Computed values

Within rev-vdW-DF2, HCHO* → CH2* + O* on Mo(111) (remark: this method missed its lab check) is found to have a reaction barrier measured from the adsorbed reactant of 0.59 eV and a transition-state energy relative to the gas-phase reactant of -1.61 eV.
Within RPBE//rev-vdW-DF2, CH2CO* → CH2C* + O* on Ru(10-11) is found to have a reaction barrier measured from the adsorbed reactant of 0.85 eV and a transition-state energy relative to the gas-phase reactant of -0.65 eV.
Within RPBE//rev-vdW-DF2, the surface step RhO(acac)* → RhO* + acac* on the Rh(111) surface (acac: acetylacetonate) (remark: DFT didn't follow the whole path) is found to have a reaction barrier measured from the adsorbed reactant of 1.47 eV.
Within rev-vdW-DF2, CH2C(CH2)OH* → CH2C(CH)OH* + H* on Ir(111) (remark: this method missed its lab check) is found to have a reaction barrier measured from the adsorbed reactant of 0.58 eV.